First-principles data

ZrTa2Zn (space group P4mm) was studied in r²SCAN, where its energy of formation equals -0.15 eV per atom.
Fe5Al6 (space group Immm, No. 71) was studied in r²SCAN, where its bulk modulus equals 129 GPa.
CaSmNiFeO6 (space group Pc, No. 7) was studied in HSE06, where its energy of formation equals -2.21 eV per atom.
Ba5P2F4 (space group P3m1, No. 156) was studied in r²SCAN, where its net moment equals 0.00 μB per atom.
Within PBEsol, Co8Ge (space group I4/mmm) is found to have a net moment of 1.24 μB per atom.
Within r²SCAN, MoMnCo2 (space group Cmcm, No. 63) is found to have a density of 8.76 g/cm³, an energy above competing phases of 74 meV/atom, a cohesive energy of 4.62 eV/atom and a states at Fermi level of 0.41 per eV per atom.
MgScHfTiO6 (space group R3, No. 146) was studied in r2SCANh, where its net moment equals 0.00 μB per atom.
Within r²SCAN, the (131) Zr2TiO6 surface (space group Fddd, No. 70) is found to have a surface energy of 0.81 J/m².
Within r2SCAN+rVV10, SrPb2 (space group P-3m1) is found to have a net moment of 0.00 μB per atom.
V3Cu2 (space group I4/mmm) was studied in r²SCAN, where its net moment equals 0.00 μB per atom.
MnRu3As8 (space group P2/m, No. 10) was studied in r²SCAN, where its net moment equals 0.00 μB per atom.
As2Se3 (space group Pnma) was studied in r2SCAN+D4, where its bulk modulus equals 23 GPa. In the lab, As2Se3 (amorphous) shows a bulk modulus of 14 GPa (adiabatic).
Fe3RhAl4 (space group P4/mmm, No. 123) was studied in r²SCAN, where its energy of formation equals -0.44 eV per atom.
Bi2PoTe2 (space group R-3m, No. 166) was studied in r2SCAN+D4, where its net moment equals 0.00 μB per atom.
WOI2 (space group Pm) was studied in r2SCAN+rVV10, where its net moment equals 0.00 μB per atom.
Within r²SCAN, MgHf2Ta2C2 (space group R-3m, No. 166) is found to have an energy of formation of -0.57 eV per atom.
Within r²SCAN, Ag2HfSiO5 (space group Pm, No. 6) is found to have a calculated least direct gap of 0.42 eV.
Within r²SCAN, Y2Ge (space group Imma) is found to have a volume of 26.2 Å³ per atom.
Fe6RhGaN2 (space group R-3m) was studied in r²SCAN (remark: the magnetic order is undecided), where its largest atomic moment equals 2.49 μB, its magnetisation equals 1.70 T, its size of the spin polarisation at Fermi level equals 62 % and its lead of parallel spins over the best other order equals 3 meV per magnetic atom.
MoGaB (space group Cmmm, No. 65) was studied in r²SCAN, where its energy of formation equals -0.29 eV per atom.
Within r2SCAN+rVV10, Rb2CuPd2S4 (space group C2/m, No. 12) is found to have a density of 4.47 g/cm³, an energy above competing phases of 35 meV/atom and a cohesive energy of 3.78 eV/atom.
Within r²SCAN, Mg2Ti3 (space group C2/m, No. 12) is found to have a density of 3.31 g/cm³, an energy above competing phases of 20 meV/atom, a cohesive energy of 3.47 eV/atom and a states at Fermi level of 0.58 per eV per atom.
Within r²SCAN, the (102) Cs2ScInSn3 surface (space group Pnma, No. 62) is found to have a surface energy of 0.10 J/m².
Within r²SCAN, Na4IrO4 (space group I4/m, No. 87) is found to have a volume of 13.2 Å³ per atom.
Within r²SCAN, the (100) Li5GaS4 surface (space group P-42m, No. 111) is found to have an ionization potential of 4.81 eV.
Within HSE06, Al2ZrO5 (space group Pbam, No. 55) is found to have a calculated band gap of 4.27 eV.
Within r²SCAN, the (031) Rh2O3 surface (space group Immm, No. 71) is found to have a work function of 6.19 eV.
Within r²SCAN, the (10-12) NiAs-type MnSb surface is found to have a surface energy of 0.70 J/m².
TaFe7C (space group Cmmm, No. 65) was studied in r²SCAN, where its energy of formation equals 0.05 eV per atom.
B34O9S28 (space group P3, No. 143) was studied in r2SCAN+rVV10, where its energy of formation equals -0.90 eV per atom.
Within r²SCAN, BaSrZrO4 (space group P21/c, No. 14) is found to have a net moment of 0.00 μB per atom.
Within r²SCAN, RbBeNbO4 (space group Pna21) is found to have an energy of formation of -2.73 eV per atom.